Task: estimate the DFT-r2SCAN result for C on the Se site (CSe) in MgSe$_{4}$Zn$_{3}$ in P$\bar{4}$3m, cubic (chemically ordered alloy).
Answer: r$_{min}$(C–Se), charge state q = +3 1.95 angstrom, Δr(C) from the lattice site, q = +3 2.62 angstrom, r$_{min}$(C–Se), charge state q = +1 1.97 angstrom, Δr(C) from the lattice site, q = +1 1.29 angstrom, r$_{min}$(C–Zn), charge state q = 0 2.01 angstrom and Δr(C) from the lattice site, q = 0 0.13 angstrom